Calculated properties

| crystal | space group | functional | result |
|---|---|---|---|
| tetragonal In2Pd2La | I4/mmm | DFT-r2SCAN | La 5d orbital occupancy per atom 1.8; occupied La 5d band centre relative to EF -2.11 eV; La 4f orbital occupancy per atom 0.2; occupied La 4f band centre relative to EF -1.59 eV; Pd 4d orbital occupancy per atom 9.3; occupied Pd 4d band centre relative to EF -3.13 eV |
| tetragonal Ga4Pd3ScLa2 | P-4m2 | DFT-r2SCAN | Pd 4d orbital occupancy per atom 9.2; occupied Pd 4d band centre relative to EF -3.37 eV; Ga 4s orbital occupancy per atom 1.2; occupied Ga 4s band centre relative to EF -6.29 eV; Ga 4p orbital occupancy per atom 2.2; occupied Ga 4p band centre relative to EF -2.22 eV |
| orthorhombic V2MnSbO8 | Cmmm | r2SCAN+U | Sb 5p orbital occupancy per atom 1.0; centroid of the occupied Sb 5p PDOS (E_VBM = 0) -6.29 eV; O 2p orbital occupancy per atom 5.0; centroid of the occupied O 2p PDOS (E_VBM = 0) -4.00 eV |
| orthorhombic AuMn2Ge2 | Pmma | DFT-r2SCAN | Mn 3d orbital occupancy per atom 5.7; occupied Mn 3d band centre relative to EF -2.93 eV; Au 5d orbital occupancy per atom 9.6; occupied Au 5d band centre relative to EF -5.15 eV; Ge 4s orbital occupancy per atom 1.6; occupied Ge 4s band centre relative to EF -8.90 eV |
| NH4Be2(BO3)F2 | R3 | r2SCAN+rVV10 | N 2p orbital occupancy per atom 4.2; centroid of the occupied N 2p PDOS (E_VBM = 0) -5.96 eV; H 1s orbital occupancy per atom 0.4; centroid of the occupied H 1s PDOS (E_VBM = 0) -6.07 eV; B 2p orbital occupancy per atom 1.1; centroid of the occupied B 2p PDOS (E_VBM = 0) -3.99 eV |
| triclinic C17H9ClN2O2 | P-1 | r2SCAN+rVV10 | C 2p orbital occupancy per atom 2.7; centroid of the occupied C 2p PDOS (E_VBM = 0) -4.92 eV; H 1s orbital occupancy per atom 0.7; centroid of the occupied H 1s PDOS (E_VBM = 0) -5.73 eV; O 2p orbital occupancy per atom 4.6; centroid of the occupied O 2p PDOS (E_VBM = 0) -3.44 eV |
| cubic IrNdSi | P2_13 | DFT-r2SCAN | Nd 5d orbital occupancy per atom 2.1; occupied Nd 5d band centre relative to EF -2.33 eV; Ir 5d orbital occupancy per atom 8.2; occupied Ir 5d band centre relative to EF -2.88 eV; Si 3p orbital occupancy per atom 2.8; occupied Si 3p band centre relative to EF -3.28 eV |
| C6H8Ag5N3O11S2 | C2/m | r2SCAN+rVV10 | Ag 4d orbital occupancy per atom 9.9; centroid of the occupied Ag 4d PDOS (E_VBM = 0) -2.20 eV; C 2p orbital occupancy per atom 2.7; centroid of the occupied C 2p PDOS (E_VBM = 0) -5.60 eV; O 2p orbital occupancy per atom 4.7; centroid of the occupied O 2p PDOS (E_VBM = 0) -4.44 eV |
| tetragonal NbS | I4_1md | DFT-r2SCAN | Nb 4d orbital occupancy per atom 4.4; occupied Nb 4d band centre relative to EF -3.66 eV; S 3p orbital occupancy per atom 4.3; occupied S 3p band centre relative to EF -6.36 eV |
| monoclinic GaIr2 | C2/m | DFT-r2SCAN | Ir 5d orbital occupancy per atom 7.9; occupied Ir 5d band centre relative to EF -3.46 eV; Ga 4s orbital occupancy per atom 1.1; occupied Ga 4s band centre relative to EF -7.77 eV; Ga 4p orbital occupancy per atom 2.2; occupied Ga 4p band centre relative to EF -5.06 eV |
| WCr3B4 | Imm2 | DFT-r2SCAN | W 5d orbital occupancy per atom 4.9; occupied W 5d band centre relative to EF -4.28 eV; Cr 3d orbital occupancy per atom 5.1; occupied Cr 3d band centre relative to EF -2.81 eV; B 2p orbital occupancy per atom 2.5; occupied B 2p band centre relative to EF -5.46 eV |
| orthorhombic Pt6PdNi5 | Immm | DFT-r2SCAN | Ni 3d orbital occupancy per atom 8.7; occupied Ni 3d band centre relative to EF -2.07 eV; Pd 4d orbital occupancy per atom 9.3; occupied Pd 4d band centre relative to EF -3.10 eV; Pt 5d orbital occupancy per atom 9.0; occupied Pt 5d band centre relative to EF -3.61 eV |
| monoclinic Cd3As2O8 | P2_1/c | DFT-r2SCAN | Cd 4d orbital occupancy per atom 9.9; centroid of the occupied Cd 4d PDOS (E_VBM = 0) -6.03 eV; As 4s orbital occupancy per atom 0.5; centroid of the occupied As 4s PDOS (E_VBM = 0) -8.26 eV; As 4p orbital occupancy per atom 1.2; centroid of the occupied As 4p PDOS (E_VBM = 0) -4.38 eV |
| tetragonal Ga3Pt4HfCa2 | P-4m2 | DFT-r2SCAN | Hf 5d orbital occupancy per atom 3.0; occupied Hf 5d band centre relative to EF -3.06 eV; Pt 5d orbital occupancy per atom 9.0; occupied Pt 5d band centre relative to EF -3.87 eV; Ga 4s orbital occupancy per atom 1.3; occupied Ga 4s band centre relative to EF -7.01 eV |
| Y3Mg3PdCuZn | P-6 | DFT-r2SCAN | Zn 3d orbital occupancy per atom 9.9; occupied Zn 3d band centre relative to EF -7.20 eV |
| tetragonal Al3AgLa2Ge4 | P-4m2 | DFT-r2SCAN | Al 3p orbital occupancy per atom 1.9; occupied Al 3p band centre relative to EF -4.68 eV; Ge 4s orbital occupancy per atom 1.3; occupied Ge 4s band centre relative to EF -8.96 eV; Ge 4p orbital occupancy per atom 3.0; occupied Ge 4p band centre relative to EF -3.42 eV |
| monoclinic OsAc2NaO6 | P2_1/c | DFT-r2SCAN | O 2p orbital occupancy per atom 4.8; centroid of the occupied O 2p PDOS (E_VBM = 0) -3.33 eV |
| tetragonal PtPd2Ca3 | P4/mmm | DFT-r2SCAN | Pd 4d orbital occupancy per atom 9.7; occupied Pd 4d band centre relative to EF -2.61 eV; Pt 5d orbital occupancy per atom 9.5; occupied Pt 5d band centre relative to EF -2.65 eV |
| orthorhombic In4PdMg | Cmcm | DFT-r2SCAN | Pd 4d orbital occupancy per atom 9.4; occupied Pd 4d band centre relative to EF -3.59 eV; In 5s orbital occupancy per atom 1.1; occupied In 5s band centre relative to EF -5.61 eV; In 5p orbital occupancy per atom 2.2; occupied In 5p band centre relative to EF -3.36 eV |
| LaNiC2 | Cc | DFT-r2SCAN | La 5d orbital occupancy per atom 2.0; occupied La 5d band centre relative to EF -3.70 eV; La 4f orbital occupancy per atom 0.2; occupied La 4f band centre relative to EF -2.99 eV; Ni 3d orbital occupancy per atom 8.7; occupied Ni 3d band centre relative to EF -2.76 eV |
| tetragonal Ru5Zr2B2Sb | P4/mbm | DFT-r2SCAN | Zr 4d orbital occupancy per atom 2.8; occupied Zr 4d band centre relative to EF -2.71 eV; Ru 4d orbital occupancy per atom 7.4; occupied Ru 4d band centre relative to EF -2.70 eV; B 2p orbital occupancy per atom 2.4; occupied B 2p band centre relative to EF -4.10 eV |
| NiPd6Ga2 | Fmmm | DFT-r2SCAN | Ga 4p orbital occupancy per atom 2.1; occupied Ga 4p band centre relative to EF -4.21 eV |
| tetragonal AlTa5Si2 | I4/mcm | DFT-r2SCAN | Ta 5d orbital occupancy per atom 4.1; occupied Ta 5d band centre relative to EF -2.54 eV; Al 3p orbital occupancy per atom 2.4; occupied Al 3p band centre relative to EF -2.95 eV; Si 3p orbital occupancy per atom 2.9; occupied Si 3p band centre relative to EF -4.37 eV |
| orthorhombic AlBa2Ge3 | Fmmm | DFT-r2SCAN | Ge 4p orbital occupancy per atom 3.3; occupied Ge 4p band centre relative to EF -2.90 eV |
| La6Zn5In | Cmmm | DFT-r2SCAN | La 5d orbital occupancy per atom 2.6; occupied La 5d band centre relative to EF -1.57 eV; La 4f orbital occupancy per atom 0.2; occupied La 4f band centre relative to EF -0.93 eV; Zn 3d orbital occupancy per atom 9.9; occupied Zn 3d band centre relative to EF -7.17 eV |
| monoclinic Al4Y10Ge11 | C2/m | DFT-r2SCAN | Y 4d orbital occupancy per atom 2.1; occupied Y 4d band centre relative to EF -2.04 eV; Al 3p orbital occupancy per atom 2.1; occupied Al 3p band centre relative to EF -3.34 eV; Ge 4s orbital occupancy per atom 1.3; occupied Ge 4s band centre relative to EF -8.59 eV |
| orthorhombic YO | Fddd | DFT-r2SCAN | Y 4d orbital occupancy per atom 1.4; occupied Y 4d band centre relative to EF -4.13 eV; O 2p orbital occupancy per atom 4.9; occupied O 2p band centre relative to EF -5.55 eV |
| tetragonal InCuHf2 | I4/mmm | DFT-r2SCAN | Hf 5d orbital occupancy per atom 3.1; occupied Hf 5d band centre relative to EF -1.75 eV; Cu 3d orbital occupancy per atom 9.7; occupied Cu 3d band centre relative to EF -3.57 eV; In 5s orbital occupancy per atom 1.1; occupied In 5s band centre relative to EF -6.63 eV |
| monoclinic InAcO2Se | P2_1/m | DFT-r2SCAN | In 5s orbital occupancy per atom 0.7; centroid of the occupied In 5s PDOS (E_VBM = 0) -5.20 eV; In 5p orbital occupancy per atom 0.9; centroid of the occupied In 5p PDOS (E_VBM = 0) -3.43 eV; Ac 6d orbital occupancy per atom 1.2; centroid of the occupied Ac 6d PDOS (E_VBM = 0) -2.69 eV |
| LaPtAl4 | Cmcm | DFT-r2SCAN | La 5d orbital occupancy per atom 2.5; occupied La 5d band centre relative to EF -2.48 eV; La 4f orbital occupancy per atom 0.2; occupied La 4f band centre relative to EF -1.56 eV; Pt 5d orbital occupancy per atom 9.0; occupied Pt 5d band centre relative to EF -4.63 eV |
| V3Mn4Ge | Pmmm | DFT-r2SCAN | V 3d orbital occupancy per atom 3.9; occupied V 3d band centre relative to EF -1.94 eV; Mn 3d orbital occupancy per atom 5.8; occupied Mn 3d band centre relative to EF -2.67 eV; Ge 4s orbital occupancy per atom 1.5; occupied Ge 4s band centre relative to EF -9.59 eV |
| orthorhombic InNi9La2 | Cmmm | DFT-r2SCAN | La 5d orbital occupancy per atom 2.5; occupied La 5d band centre relative to EF -2.79 eV; La 4f orbital occupancy per atom 0.2; occupied La 4f band centre relative to EF -1.78 eV; Ni 3d orbital occupancy per atom 8.8; occupied Ni 3d band centre relative to EF -1.77 eV |